Calculated properties

cubic InAs [F-43m], pure shear stress on the (110) plane in the [1-10] direction
functional: r2SCAN
strain normal to the plane (at 21% shear strain): -2.6 %
strain normal to the plane (at 24.5% shear strain): -3.5 %
strain normal to the plane (at 28% shear strain): -4.4 %
strain normal to the plane (at 31.5% shear strain): -5.5 %
strain normal to the plane (at 35% shear strain): -6.7 %
strain normal to the plane (at 38.5% shear strain): -7.9 %

triply O-backbonded Ge dangling bond near the interface of nitrogen-incorporated GeO2 on Ge(001), 5.1 Å into the amorphous GeO2 from interface 1, total charge 0, reaction: Ge• + HCl → Ge-Cl + H
functional: r2SCAN+rVV10
remark: one path at one site in one model; the released atom ends up bonded, not free; not checked against measurements
energy of the initial state relative to the neutral dangling bond alone and HCl in the gas: -0.07 eV
energy of the transition state relative to the neutral dangling bond alone and HCl in the gas: 0.79 eV
energy of the final state relative to the neutral dangling bond alone and HCl in the gas: -0.29 eV

cubic OsAl [Pm-3m], rhodium at the aluminum position (RhAl)
functional: PBEsol on r2SCAN geometries
remark: not checked against measurements
solution energy (against bulk Rh and bulk Al): 1.91 eV

In-Ga-Zn oxide (amorphous, 2:3:1 metal atomic ratio), Ga atom (bonded to 5 O; 3.59 Å from the defect) at an O vacancy (charge 0; the missing O was bonded to 1 In, 2 Ga and 1 Zn; nearest metals In at 1.6 Å, Ga at 1.7 Å, Ga at 2.3 Å, Zn at 2.8 Å and Ga at 3.4 Å)
functional: HSE06 on r2SCAN geometries
remark: such values missed their lab check; a learned potential made the glass
quadrupole coupling C_Q of ⁷¹Ga: 12.8 MHz

the reaction C2H5* → C2H4* + H* on Mo/Si-terminated tetragonal MoSi2(110)
functional: rev-vdW-DF2
remark: not checked against measurements
reaction energy (each species adsorbed separately): -0.15 eV

CoCl2(TMEDA)/SiH2Cl2 thermal ALD process for CoSi2 on CoSi2(110) with mixed Co/Si termination, doses: 10 Pa for 2 s then 100 Pa for 10 s, with 5 s purges, tmeda: tetramethylethylenediamine
functional: a mean-field microkinetic model on optB88-vdW//rev-vdW-DF2 (worse than guessing on published processes)
remark: this model missed its lab check; growth from the precursor alone may be false; the model has no sink for the precursor's carbon, so any that stays limits growth; some by-products' volatility is assumed; saturation is unsure, as dense layers rebuild the surface; self-limited growth, with solid C favoured; not yet steady
net Co growth per cycle (100 °C): 0.41 atoms/nm²
net Si growth per cycle (100 °C): 0.83 atoms/nm²

o-HfO2 [Pca21], magnesium at the hafnium position paired with carbon at the oxygen position (MgHf–CO), charge +2, at a 3-fold site of O, C1 symmetry, local vibrational mode: the 3rd highest of 3
functional: RPBE at r2SCAN's lattice
remark: its lab check passed, but had no case like this; may lie within the host's longitudinal optical band
harmonic wavenumber: 786 cm-1

amorphous In-Zn oxide (In:Zn = 1:5), O atom (neighbours Zn at 1.89 Å (which has 4 O), Zn at 1.92 Å (4 O), Zn at 1.96 Å (4 O), Zn at 2.04 Å (5 O); 3.36 Å from the defect) at an O vacancy (charge +2; the missing O was bonded to 4 Zn; nearest metals Zn at 1.7 Å, Zn at 2.1 Å, Zn at 2.9 Å, Zn at 2.9 Å and Zn at 3.0 Å), 1 eV broadening, energy scale calibrated to ZnO's measured peak
functional: r2SCAN with half a core hole
remark: such values missed their lab check; a learned potential made the glass
onset of the O K-edge absorption (where the cross-section reaches 0.25 Mb): 532.09 eV
centroid of the O K-edge absorption (over 528 to 548 eV): 539.15 eV
peak energy of the O K-edge absorption (1st of 2 peaks): 536.5 eV
peak energy of the O K-edge absorption (2nd of 2 peaks): 542.9 eV